DFT results

gamma-H4IN / r2SCAN+D3(BJ) / theoretical band gap: 4.28 eV
monoclinic Ca4GeSnTe6 (C2/m) / HSE06 / mean distance from Sn to its 6 nearest neighbours: 3.194 Å / mean distance from Ge to its 6 nearest neighbours: 3.075 Å
orthorhombic Ta5W (Cmmm), neutral Ta vacancy (next to 12 Ta and 2 W), 24 atoms per supercell / PBEsol / density of states within about 0.4 eV of the Fermi level: 1.093 states/eV per atom
monoclinic MgRb2Se4Zn2 (C2/m), Ca atom occupying a Mg lattice site, on 1 of 4 sublattice sites / SG4 (remark: doubtful: it includes the strain energy of another functional's geometry) / substitution energy: -1.46 eV